formula, symmetry, case, method, remark, result
α-PbO, P4/nmm, +4.5% shear strain between [100] and [001], HISS, -, mean electron mass 0.34 electron masses
Ga2NiCo2RhFe2, P-4m2, -, HISS, -, calculated band gap 0.00 eV
Ta-Nb compound Ta5Nb3, Im-3m, -, PBEsol, -, shear modulus (Hill average) 57.59 GPa; Young's modulus (Hill average) 157.5 GPa; elastic constant C11 278.1 GPa; elastic constant C12 159.0 GPa; elastic constant C44 56.31 GPa; Poisson's ratio (Hill average) 0.368
manganese germanide Mn8Ge, I4/mmm, -, PET-OMat-S (machine-learned potential), without LO-TO splitting, top optical phonon 285 cm⁻¹
LiScPdNi, F-43m, -, RPA@r²SCAN, doubtful: it includes the strain energy of another functional's geometry, energy of formation -0.44 eV per atom
strontium metatantalate, P-31m, "(10-10) plane strained biaxially by +2.4%, remaining dimensions unchanged", HSE06, doubtful, hole mass (harmonic mean over directions) 4.570 m_e
C18H14N2S4, P2_1/c, -, rVV10, -, hole mass (harmonic mean over directions) 4.081 m_e
CoCuBi, F-43m, -, WC, without LO-TO splitting, top optical phonon 183 cm⁻¹
Cr-Mn compound CrMn2, Fd-3m, -, MACE-MPA-0 (machine-learned potential), -, energy of formation 0.08 eV per atom
cesium yttrium manganese chloride CsYMnCl6, P-31m, -, PBEsol, -, energy of formation -1.84 eV per atom
LuCe3Te2SeS, Pm, -, MACE-MPA-0 (machine-learned potential), -, energy of formation -1.60 eV per atom
GaInSSe, -, "two-dimensional structure, strained +0.75% along both in-plane axes", WC, -, ionization potential 5.39 eV